Calculated properties

Calculations on substitutional lithium on the zinc site (Li_Zn) in Mg6ZnAl (space group C2/m) (1 of 4 replaced) with SCAN yield a density of electronic states g(E) within roughly 0.4 eV on either side of the Fermi level of 0.375 states/eV per atom.